First-principles data

## tetragonal Hg3 S4 Zn1 (101) [I-42m, No. 121]
r2SCAN meta-GGA results
surface energy per unit area: 0.35 J/m^2

## rhombohedral N2 Ta2 Ti1 (01-18) [R-3m, No. 166]
r2SCAN meta-GGA results
surface energy per unit area: 2.29 J/m^2

## orthorhombic Al2 Mg1 N4 Sn1 (110) [Pmn2_1, No. 31]
r2SCAN meta-GGA results
surface energy per unit area: 1.90 J/m^2

## cubic Mn1 Rh1 Sc2 (110) [Fm-3m, No. 225]
r2SCAN meta-GGA results
surface energy per unit area: 1.37 J/m^2

## hexagonal Be4 Ga2 Ge2 Si3 Th5 (0001) [P-6m2, No. 187]
r2SCAN meta-GGA results
surface energy per unit area: 0.52 J/m^2

## tetragonal C2 Ta1 Ti1 (100) [I4_1/amd, No. 141]
r2SCAN meta-GGA results
surface energy per unit area: 1.72 J/m^2

## monoclinic Ni10 V3 Zn1 (11-2) [C2/m, No. 12], spin polarisation off
r2SCAN meta-GGA results
surface energy per unit area: 2.31 J/m^2

## orthorhombic N1 Sr3 Te1 (010) [Cmcm, No. 63]
r2SCAN meta-GGA results
surface energy per unit area: 0.27 J/m^2

## monoclinic Mg1 O4 Zn3 (11-1) [Cm, No. 8]
r2SCAN meta-GGA results
surface energy per unit area: 1.21 J/m^2

## Nb3Pd2Pt6Au [C2/m], (001) surface
r2SCAN meta-GGA results
surface energy per unit area: 1.25 J/m^2

## tetragonal In1 Li1 Mg2 Te4 (101) [I-42m, No. 121]
r²SCAN+rVV10 results
surface energy per unit area: 0.51 J/m^2

## tetragonal Ru1 V2 (001) [I4/mmm, No. 139]
r2SCAN meta-GGA results
surface energy per unit area: 3.22 J/m^2

## tetragonal Ag32 Au1 F40 Li7 (100) [P4, No. 75]
r2SCAN meta-GGA results
surface energy per unit area: 0.43 J/m^2

## tetragonal Er3 N3 W1 (001) [P4/nmm, No. 129]
r2SCAN meta-GGA results
surface energy per unit area: 1.30 J/m^2

## cubic Dy1 O4 U1 (211) [Fd-3m, No. 227]
r2SCAN meta-GGA results
remark: may be polar
surface energy per unit area: 1.39 J/m^2

## orthorhombic Al1 Be1 Te2 Zr2 (001) [Amm2, No. 38]
r²SCAN+rVV10 results
surface energy per unit area: 0.21 J/m^2

## orthorhombic nickel digermanide (112) [Cmce, No. 64], spin polarisation off
r2SCAN meta-GGA results
surface energy per unit area: 0.87 J/m^2

## half-Heusler NbRuSb (210)
r2SCAN meta-GGA results
surface energy per unit area: 2.16 J/m^2

## monoclinic Al1 Cs2 Ga1 S1 Se3 (10-1) [C2/c, No. 15]
r2SCAN meta-GGA results
surface energy per unit area: 0.31 J/m^2

## tetragonal As1 Zr3 (100) [P4_2/n, No. 86]
r2SCAN meta-GGA results
surface energy per unit area: 1.84 J/m^2

## AlB2-type magnesium diboride (10-13)
r²SCAN+rVV10 results
surface energy per unit area: 2.18 J/m^2

## trigonal N1 Ti2 Zn1 (0001) [P-3m1, No. 164]
r2SCAN meta-GGA results
surface energy per unit area: 1.35 J/m^2

## monoclinic Ga3 Li3 Se4 Si1 Te4 (101) [P2, No. 3]
r²SCAN+rVV10 results
surface energy per unit area: 0.56 J/m^2

## monoclinic N4 Yb4 Zr1 (20-1) [P2/m, No. 10]
r2SCAN meta-GGA results
surface energy per unit area: 1.61 J/m^2

## Li4NH [I41/a], (112) surface
r2SCAN meta-GGA results
surface energy per unit area: 0.59 J/m^2

## hexagonal B2 Co3 Y1 (11-21) [P6/mmm, No. 191]
r2SCAN meta-GGA results
surface energy per unit area: 2.36 J/m^2

## cubic Cu1 Sc1 Sn1 (331) [F-43m, No. 216]
r2SCAN meta-GGA results
surface energy per unit area: 1.65 J/m^2

## monoclinic Ge9 Sn1 (11-1) [P2/c, No. 13]
r²SCAN+rVV10 results
surface energy per unit area: 1.17 J/m^2

## monoclinic Al4 La4 Li10 O20 Si1 Sr1 (20-1) [Cm, No. 8]
r2SCAN meta-GGA results
remark: may be polar
surface energy per unit area: 1.25 J/m^2

## trigonal Ge8 Sn1 (11-20) [P-3, No. 147]
r²SCAN+rVV10 results
surface energy per unit area: 1.20 J/m^2

## half-Heusler TiIrAs [F-43m], (111) surface
r2SCAN meta-GGA results
remark: may be polar
surface energy per unit area: 1.81 J/m^2

## monoclinic Cu1 S1 Tb1 Te1 (102) [P2_1/c, No. 14]
r2SCAN meta-GGA results
surface energy per unit area: 0.54 J/m^2